Calculations on Zn3HgGe2Te8 (No. 5) with DFT-r2SCAN yield an energy of mixing from Hg2GeTe4 and Zn2GeTe4 in the I-4 structure of 0.949 meV/atom.

With BLYP+D3, we obtain for ZnHgGeTe4 (No. 5) (remark: doubtful: it includes the strain energy of another functional's geometry) an energy of mixing from Hg2GeTe4 and Zn2GeTe4 in the I-4 structure of 7.831 meV/atom.